rhombohedral NaBiS₂ (space group R3m, No. 160); PET-OMat-S (machine-learned potential) (remark: without LO-TO splitting); highest Γ-point phonon frequency 248 cm-1
cubic Tl₂SnCl₆ (space group Fm3̄m, No. 225), (001)-plane biaxial strain: +1.5%, cell clamped out of plane; LDA (remark: doubtful); directional harmonic mean hole mass ⟨1/mh*⟩⁻¹ 1.342 m₀